DFT results

crystal	space group	system	method	calculated largest energy gap near the Fermi level [eV]	calculated E_gap (HOMO-LUMO) [eV]
BeZn3Te4	#215	Cd at the Zn position (Cd_Zn), 1 of 12 replaced	r²SCAN	2.193	2.193
Sc2CrH6	#225	neutral interstitial Li atom (Li_i), 36 atoms per supercell	PBEsol	0.557	0.000